DFT (LDA) predicts that indium(II) selenide (InSe) (space group P6$_{3}$/mmc, #194) (remark: doubtful: it includes the strain energy of another functional's geometry) has a total-energy difference E − E_R3m of 53.27 meV/atom.

GLLB-SC gives ordered Ga$_{0.875}$Al$_{0.125}$N (space group P3m1, #156) (-2% isotropic strain within the (0001) plane) a calculated energy band gap of 3.55 eV.